{"compound": "the aqueous cleavage of the Si-N bond of SiF3-NHSiF3 (a cluster model of silicon nitride) by F⁻", "system": "3 further explicit waters, etchant at 1 mol/L, an alternative to the lowest path found, associative path", "method": "PBE0-D3(BJ)/SMD//B3LYP-D4", "remark": "this method missed its lab check; ωB97M-V's Si-N barriers are far below those from measured etch rates", "Gibbs free energy of activation ΔG‡ at 25 °C for the greatest climb from the reactants or any previously reached minimum [kJ mol⁻¹]": 53.5}
{"compound": "aqueous oxidation of the Si-B bond of SiF3-BH3⁻ (a cluster model of boron-doped silicon) by peracetic acid", "system": "3 additional explicit water molecules, 1 M etchant, stepwise oxidation", "method": "PBE0-D3(BJ)/SMD//B3LYP-D4", "remark": "this method missed its lab check", "Gibbs free energy of activation ΔG‡ at 25 °C for the greatest climb from the reactants or any previously reached minimum [kJ mol⁻¹]": 103.0, "log₁₀(k_TST/s⁻¹) per bond (25 °C, [etchant] = 1 M)": -5.3}